compound, symmetry, case, functional, r2SCAN molecular adsorption energy of H2O [eV]
Hf2PbN (hafnium lead nitride), "P63/mmc, hexagonal", (0001) surface, DFT-r2SCAN, -0.85
Sc5Se6S2, "P21, monoclinic", (001) surface, DFT-r2SCAN, -1.23